DFT results

gas-phase dissociative ionization e⁻ + SnCl3(OtBu) → SnCl2(OtBu)⁺ + Cl + 2 e⁻
functional: PBE0-D3(BJ)//ωB97X-D3(BJ)
remark: not checked against measurements
thermochemical reaction threshold ΔE(0 K): 11.52 eV

V_O defect in amorphous In-Ga-Zn oxide, In/Ga/Zn = 2/1/2, N = 161 atoms, sample 7, E$_{F}$ − E$_{CBM}$ = 0, with respect to ½O$_{2}$
functional: r2SCAN
remark: a learned potential made the glass; not checked against measurements; corrected for the glass's own relaxation
E$_{f}$ at the most stable site (q = +2): 1.69 eV

gas-phase dissociative electron attachment e⁻ + Hnacnac → CH3NC(CH3)CHCCH3⁻ + NHMe, parent molecule: N,N'-dimethyl-2,4-pentanediimine (enamine)
functional: ωB97M-V//ωB97X-D3(BJ)
remark: not checked against measurements
thermochemical reaction threshold ΔE(0 K): 3.16 eV

bare C54-TiSi2(001), reaction Hf(NMe2)4 → Hf(NMe2)3* + NMe2* (Hf(NMe2)4 = tetrakis(dimethylamido)hafnium) at a full inhibitor layer of bis(dimethylamino)dimethylsilane (bound by SiMe2(NMe2)2 → SiC4H12N* + C2H6N*; 1.3 per nm²), less one molecule per cell,, 1.57 nm² cell, gas at 10 Pa
functional: transition-state theory on rev-vdW-DF2//r2SCAN+rVV10
remark: not checked against measurements; the slab has a lower form; with estimated vibrations
Arrhenius activation energy of the surface reaction starting from the adsorbed state at 250 °C: 0.53 eV
common logarithm of the forward reaction rate coefficient (per second, from the adsorbed state) at 250 °C: 8.0
log10 k$_{r}$ (reverse reaction, k$_{r}$ in s⁻¹) at 250 °C: 7.9
log10 of the site-normalised forward rate (s⁻¹) at 250 °C, reverse step neglected: 4.1

alumina in R$\bar{3}$c, cleavage along the (11$\bar{2}$0) plane, corundum phase, O termination on both faces, interlayer spacing 0.54 Å at the cleavage plane
functional: r2SCAN
tensile stress across the cleavage plane when rigidly opened by 0.15 Å: 32.0 GPa
tensile stress across the cleavage plane when rigidly opened by 0.3 Å: 46.1 GPa
tensile stress across the cleavage plane when rigidly opened by 0.45 Å: 49.7 GPa
tensile stress across the cleavage plane when rigidly opened by 0.6 Å: 47.5 GPa
tensile stress across the cleavage plane when rigidly opened by 0.8 Å: 40.6 GPa
tensile stress across the cleavage plane when rigidly opened by 1.05 Å: 30.2 GPa

free-standing (110) slab of monoclinic (P21/c) HfO$_{2}$ with 8 cation layers, surface oxygen replaced by fluorine (2 F per O), 2 O exchanged per side per 38 Å²
functional: r2SCAN+rVV10
remark: not checked against measurements
surface stress along the 5.25 Å cell edge (tensile positive): -0.12 N/m
surface stress component perpendicular to the 5.25 Å axis (positive in tension): -0.59 N/m
unsigned shear surface stress along the cell's 5.25 Å side: 0.06 N/m

the reaction SiCl3I* → SiCl3* + I* on Si-terminated MnP-type RhSi(011) (axes b < a < c)
functional: rev-vdW-DF2
remark: this method missed its lab check; only an estimate, as no saddle converged
activation energy from the adsorbed reactant: 0.19 eV
transition-state level on the energy profile, with the gas-phase reactant as zero: -0.49 eV

rutile (titanium dioxide), interstitial Cr ($\mathrm{Cr_{i}}$), using elemental reference phases for the atomic chemical potentials
functional: r2SCAN with HSE06 band edges
remark: a lower state may be missing; not checked against measurements
formation energy for E$_{F}$ in the middle of the band gap: -3.56 eV
lowest-formation-energy charge state at midgap: 3 e

perovskite phase of CaTiO$_{3}$, relaxed to zero stress, Pnma symmetry, referred to the pseudocubic cell with a ≤ b ≤ c
functional: LDA
remark: not checked against measurements
average cation–anion–cation bond angle between linked octahedra: 153.0 °
largest cell-angle deviation Δθ$_{max}$ from 90°: 1.2 °

overall reaction 2 Ru(CO)$_{5}$(g) + 6 SiH$_{2}$I$_{2}$(g) → Ru$_{2}$Si$_{3}$(s) + 3 SiI$_{4}$(g) + 10 CO(g) + 6 H$_{2}$(g)
functional: rev-vdW-DF2
remark: this method missed its lab check, putting depositions too far uphill
electronic contribution to the reaction energy: 3.25 eV
ΔG at 200 °C with each gas at 1 bar: -3.63 eV
ΔG at 300 °C with each gas at 1 bar: -4.92 eV
ΔG at 400 °C with each gas at 1 bar: -6.20 eV

the aqueous reaction NH3 + Si(NH2)3(NHSiH3) → SiH3(NH2) + Si(NH2)4, undissociated molecules at 1 mol/L in pure water, no explicit solvent
functional: ωB97M-V/C-PCM//B3LYP-D4
remark: checked against only a few measurements
ΔG$_{rxn}$ at 25 °C: 11.4 kJ/mol

Pca2_1 ZrO$_{2}$:Ge with 3.12% Ge on the cation sublattice and 3.12% uncompensated O vacancies on the O sublattice, zero stress, single Zr$_{31}$GeO$_{62}$ SQS cell, homogeneous polarization switching with polar and spacer layers interchanged
functional: r2SCAN
remark: the same calculation in r2SCAN+rVV10 missed its lab check; real films switch at far lower fields
theoretical intrinsic coercivity from the steepest slope of the polarization-reversal path, forward: 8.5 MV/cm
backward intrinsic coercive field (maximum-slope estimate from the switching path): 5.9 MV/cm

the second transition state in the aqueous cleavage of the Si-Si bond of SiH(GeH3)(SiH3)-SiH3 (a cluster model of SiGe) by OH⁻, 3 further explicit waters, etchant at 1 mol/L, associative path; at this point: Si-Si breaks
functional: B3LYP-D4/C-PCM
Si–Si(leaving group) distance: 2.984 Å
magnitude of the imaginary frequency ν‡: 88 cm-1

pair of neutral Sc and Cr atoms in vacuum, for the lowest-energy unrestricted determinant found
functional: scalar-relativistic r2SCAN
net number of unpaired spins at a separation of 0.5 Å: 1
net number of unpaired spins at a separation of 0.6 Å: 1
net number of unpaired spins at a separation of 0.7 Å: 1
net number of unpaired spins at a separation of 0.8 Å: 1
net number of unpaired spins at a separation of 0.9 Å: 1
net number of unpaired spins at a separation of 1 Å: 1

Ce-doped m-Hf$_{0.5}$Zr$_{0.5}$O$_{2}$ (P21/c), 6.25 cat% Ce, epitaxially strained to the (001) plane of the polar phase at +3% biaxial strain, in its own lowest-energy orientation, single Hf$_{15}$Zr$_{15}$Ce$_{2}$O$_{64}$ SQS
functional: LDA
remark: not checked against measurements
shortest cell edge in the pseudocubic setting: 5.074 Å
intermediate pseudocubic lattice constant: 5.175 Å
longest pseudocubic lattice constant: 5.371 Å

amorphous InGaZnO4 of low density (5.53 g/cm³), O atom (bonded to 2 Ga and 1 Zn; 3.18 Å from the defect) at an O vacancy (charge 0; the missing O was bonded to 1 In, 2 Ga and 1 Zn; nearest metals Zn at 1.5 Å, Ga at 1.7 Å, Ga at 2.3 Å, In at 2.4 Å and Ga at 3.7 Å)
functional: LAK on r2SCAN geometries
remark: such values missed their lab check; a learned potential made the glass
¹⁷O quadrupole coupling C_Q (eQV_zz/h): 4.92 MHz